Computed values

rev-vdW-DF2//r2SCAN+rVV10 run on pristine Ru(0001), reaction AlMe3 → C3H8Al* + H* (by C-H scission; AlMe3 = trimethylaluminium), slab cell with a surface area of 1.01 nm² (remark: not checked against measurements; other bonds change too) finished: final-state energy with products adsorbed, relative to reactants at infinite separation = -2.65 eV
RPBE//rev-vdW-DF2 run on CH3CH2OH(a) → CH3CHOH(a) + H(a) on the Mo(110) facet (remark: not checked against measurements) finished: reaction energy with each species adsorbed separately = -0.23 eV